Simulation summary

At the PBE level, a neutral vacant Al site (site 1 of 2) in Pd3Li3Al2 (Pmm2, no. 25) (32-atom supercell) shows an electronic density of states near the Fermi level (within about 0.4 eV) of 0.378 states/eV per atom. At the PBEsol level, a (010)-oriented surface of MnCoP (Pnma, no. 62) (t_film = 6.8 Å) shows a γ_surf of 2.6 J m-2.